Simulation summary

Crystal & Symmetry & System & Theory & Remark & ⁹¹Zr anisotropic hyperfine coupling constant b (A∥ = a + 2b) [MHz] \\
\hline
HfZrO4 & Pc & Sb on Hf's site, polar orthorhombic phase, Hf and Zr in alternate (001) planes, charge -2, spin 1/2, about C1 symmetry, nucleus: Zr with 7 O at 2.08 to 2.29 Å, 3.33 Å from the atom with the most spin & r²SCAN on HSE06 geometries & hardly checked against measurements for such a metal; this charge is never the stable one; a lower, rearranged state exists; the orbital term is left out, and may be large; the isotropic part lacks core polarization; in a test radical the isotropic part was over 25% off the all-electron value & -8.03 \\
monoclinic ZrO$_{2}$ & - & Va$_\text{O}$, charge -1, spin 1/2, on the O site with 4 Zr at a mean 2.21 Å, about C1 symmetry, nucleus: Zr with 6 O at 2.10 to 2.29 Å, with the most spin & DFT-HSE06 & hardly checked against measurements for such a metal; the orbital term is left out, and may be large; the isotropic part lacks core polarization & -8.52 \\